First-principles data

Sn2O3 in R-3 by G0W0 from r2SCAN (with r2SCAN's spin-orbit coupling added) → smallest direct bandgap in single-shot GW (G₀W₀) with spin–orbit effects 4.28 eV, calculated energy of the minimum direct gap above E_g in G₀W₀ with SO coupling 0.00 eV
melilite-type O₇Si₂Sr₂Zn by G0W0 from r2SCAN (with r2SCAN's spin-orbit coupling added) → smallest direct bandgap in single-shot GW (G₀W₀) with spin–orbit effects 7.49 eV, calculated energy of the minimum direct gap above E_g in G₀W₀ with SO coupling 0.41 eV